Computed values

- interstitial H at the coincidence interface of RuAl(110) with O-terminated α-quartz SiO2(0001), one solute atom per 1.26 nm², matched at 10:6 surface cells, rotated by 0°, SiO2 strained by 1.1% and -1%: RPBE (remark: not checked against measurements; an idealized interface, with no sites tried inside the SiO2; the partner has distorted; the host has moments that may be an artifact; the interface was relaxed in a higher electronic state) lowest segregation energy relative to an interstitial site in bulk RuAl (negative = favored) -1.04 eV